DFT results

Q: What does PBEsol give for NaLi3Ti4Ir4Sn4 (P-43m, no. 215)?
A: The m_h* (harmonic average over directions) is 0.839 m_e, the arithmetic mean of the Voigt and Reuss shear moduli is 71.10 GPa, the Hill-averaged Young's modulus is 184.6 GPa, the max. Γ phonon freq. (computed cell) is 413.8 cm^-1, the median photon energy hν for optical transitions is 2.832 eV and the E_mix (ref. LiTiIrSn and NaTiIrSn, both F-43m) is 6.466 meV/atom.

Task: estimate the HSE06 result for the ScIn3S6(010) surface (P2_1/m, no. 11) (slab thickness = 5.7 Å).
Answer: E_vac − E_VBM 6.92 eV

Task: estimate the r2SCAN result for a neutral Ge-on-Ni antisite defect (next to 1 Ge, 4 Ni and 5 Si) in Ni3GeSi2 (P2_1/m, no. 11) (24-site supercell, all Δμ = 0 relative to the elemental phases).
Answer: E_f 3.90 eV

Q: What does HSEsol give for BiSbSe3 (Pmn2_1, no. 31)?
A: The calculated E_g is 1.18 eV.

Q: What does PBEsol give for Au substituting for Ir in Mg3Ir2Cu (C2/m) (1 in 8)?
A: The average DOS within approximately ±0.4 eV of the Fermi level is 0.297 states/eV per atom.

Q: What does PBEsol give for substitutional S on the Cl site in Rb2MnHgCl6 (I4/mmm, no. 139) (1 out of 18) (remark: not the ground state)?
A: The total magnetic moment per cell is 14 μ_B and the maximum spin magnetic moment on a single atom is 4.060 μ_B.

Task: estimate the r2SCAN result for BaAg2In2 (P4/nmm, no. 129).
Answer: E_form -0.35 eV per atom

Task: estimate the r2SCAN result for Mo substituting for Ti in C49 TiSi2 (Cmcm) (25% Mo).
Answer: average DOS within approximately ±0.4 eV of the Fermi level 0.382 states/eV per atom

Task: estimate the TM result for RuCuAl3 (I4mm).
Answer: average DOS within approximately ±0.4 eV of the Fermi level 0.298 states/eV per atom

Q: What does PBEsol+DMFT give for trivanadium tetrasulfide (P6_3/m, no. 176)?
A: The largest long-lived d-shell local moment in the paramagnetic state is 0.442 μ_B and the max. instantaneous d moment is 1.887 μ_B.

Task: estimate the PBEsol+DMFT result for substitutional Cr on the vanadium site in VSnS2Se2 (P-3m1, no. 164) (1 out of 4).
Answer: largest long-lived d-shell local moment in the paramagnetic state 3.046 μ_B and max. instantaneous d moment 3.312 μ_B

Q: What does PBEsol give for the CoGaGe(110) surface (F-43m, no. 216) (slab thickness = 9.8 Å)?
A: The WF is 4.72 eV.